substitutional S on the Rh site at the Σ3 (112)[1-10] symmetric tilt grain boundary of CsCl-type RhAl, one solute per 0.87 nm² of boundary area by DFT-r2SCAN (remark: not checked against measurements) => impurity segregation energy at the most favourable site with respect to a substitutional lattice site in bulk RhAl (negative = exothermic) -1.40 eV